First-principles data

Crystal, Symmetry, lab value, Method, Remark, Result
Sm6O8(O2), #12, -, HSE06, 4f levels left out, computed direct band gap 5.24 eV
Ag4P2O7, C2, Ag4P2O7 (phase not stated): density = 5.306 g/cm³ (280.7 K), r²SCAN, -, calculated density 5.56 g/cm3; crystal binding energy relative to isolated atoms 4.30 eV atom⁻¹
Mg3PN, I4/mcm, -, r2SCAN+rVV10, -, calculated density 2.75 g/cm3; formation energy ΔE_cp relative to the most competing phases -31 meV/atom; crystal binding energy relative to isolated atoms 3.69 eV atom⁻¹
CoMn2O6, C2/m, -, r2SCAN+U, -, average volume per atom 9.4 Å3/atom
LaZnSn, #194, -, r²SCAN, -, average volume per atom 26.4 Å3/atom
CsRbAg2H4, #82, -, r²SCAN, -, average volume per atom 18.6 Å3/atom
NaLiBe2As2, P-3m1, -, r²SCAN, -, ΔH_f -0.54 eV atom⁻¹
CoMoCl6, #1, -, r2SCAN+U+rVV10, -, ΔH_f -1.06 eV atom⁻¹